Calculated properties

With G0W0@ωB97X-D3(BJ)//ωB97X-D3(BJ), we obtain for gaseous CrO(OH) (name: hydroxooxochromium) (remark: not checked against measurements) a binding energy of the occupied level numbered 1 from the HOMO, degenerate sets counted once of 8.9 eV, a binding energy of the occupied level numbered 2 from the HOMO, degenerate sets counted once of 10.6 eV, a binding energy of the occupied level numbered 3 from the HOMO, degenerate sets counted once of 10.6 eV, a binding energy of the occupied level numbered 4 from the HOMO, degenerate sets counted once of 12.0 eV, a binding energy of the occupied level numbered 5 from the HOMO, degenerate sets counted once of 12.1 eV and a binding energy of the occupied level numbered 6 from the HOMO, degenerate sets counted once of 12.3 eV.
With G0W0@ωB97X-D3(BJ)//ωB97X-D3(BJ), we obtain for gaseous Ti(OMe)4(OH2) (name: aquatetramethoxotitanium) (remark: not checked against measurements) a binding energy of the occupied level numbered 1 from the HOMO, degenerate sets counted once of 9.8 eV, a binding energy of the occupied level numbered 2 from the HOMO, degenerate sets counted once of 10.2 eV, a binding energy of the occupied level numbered 3 from the HOMO, degenerate sets counted once of 10.4 eV, a binding energy of the occupied level numbered 4 from the HOMO, degenerate sets counted once of 10.8 eV, a binding energy of the occupied level numbered 5 from the HOMO, degenerate sets counted once of 11.1 eV and a binding energy of the occupied level numbered 6 from the HOMO, degenerate sets counted once of 12.9 eV.